Computed values

- BaAgAl3 (I4mm, no. 107): DFT-HSE06 DOS within ~0.4 eV of EF 0.381 states/eV per atom
- CaYPd4Ga2 (P-6m2), neutral Ga vacancy, 32-atom cell: MN12-SX DOS within ~0.4 eV of EF 0.372 states/eV per atom
- CuAlGe (F-43m, no. 216), neutral Cu antisite on the Al site, calculated in a cell of 24 atoms: HSE12s DOS within ~0.4 eV of EF 0.243 states/eV per atom
- Ca2RuIr3Si4 (P-4m2, no. 115), substitutional La on the Ca site, on 1 of 8 sublattice sites: BEEF-vdW DOS within ~0.4 eV of EF 0.460 states/eV per atom
- Ta5Nb2C7 (R-3m, no. 166), substitutional Cl on the C site (site 3 of 4), x_Cl = 14.3%: DFT-HSE06 DOS within ~0.4 eV of EF 0.236 states/eV per atom
- NbWS3Se (Pm, no. 6), neutral W monovacancy, calculated in a cell of 36 atoms: rVV10 DOS within ~0.4 eV of EF 0.547 states/eV per atom
- V2WMoS8 (P-6m2, no. 187): rVV10 DOS within ~0.4 eV of EF 0.259 states/eV per atom, electron spin polarization in an energy window around EF -37.24 %, maximum atom-resolved spin moment 0.764 Bohr magnetons
- A15 Nb3Al (Pm-3n), Be substituting for Al, 1 in 8: MS1 DOS within ~0.4 eV of EF 1.199 states/eV per atom